DFT results

C interstitial migration in ferroelectric orthorhombic hafnium(IV) oxide (path: the lowest for long-range travel along one line, charge +4) was studied in hybrid DFT (HSE06) (remark: a rival form or path lies close; not checked against measurements), where its lowest principal value of the elastic dipole difference, saddle point minus orientation-averaged ground state (positive = expansive) equals -11.5 eV, its intermediate principal value of the saddle-point elastic dipole tensor relative to the orientation-averaged ground state (positive = expansive) equals -7.6 eV and its highest principal value of the activation elastic dipole tensor (saddle point minus orientation-averaged ground state, positive for expansion) equals 7.5 eV.